Formula; Symmetry; Case; Theory; Remark; Result
Ta₇Co; I4/mmm, no. 139; -; HSE06; -; "electronic density of states near the Fermi level (within about 0.2 eV) 0.640 states/eV per atom; spin polarization near the Fermi level -9.02 %; maximum local spin moment 1.821 μB"
MgCrCo₂B₄; Pmmm, no. 47; -; SevenNet-0 (machine-learned potential); -; ΔE_f -0.5 eV atom⁻¹
ordered PbZnS₁.₅Te₀.₅; Amm2, no. 38; -; vdW-DF-cx; -; volume per atom 27 Å³ per atom
Rb₄IrS₄; C2/m, no. 12; -; r²SCAN; not the ground state; Debye temperature Θ_D from the average sound velocity 163.4 K
C3H5N9; P-1; +2% biaxial strain in the (001) plane; PET-OMat-S+D3(BJ) (machine-learned potential); -; "total energy per atom referenced to zero strain 1.141 meV per atom; average in-plane stress (σ_xx + σ_yy)/2 (tensile > 0) 0.828 GPa"
C₁₀H₈I₂N₂Pd; C2/c, no. 15; -; HSE06; doubtful: it includes the strain energy of another functional's geometry; ΔE_f -0.1 eV atom⁻¹
HfPd₂Al; P6₃/mmc, no. 194; -; WC+SOC; -; electronic density of states near the Fermi level (within about 0.2 eV) 0.561 states/eV per atom
CoPS; Pmn2₁, no. 31; -; WC; -; volume per atom 13 Å³ per atom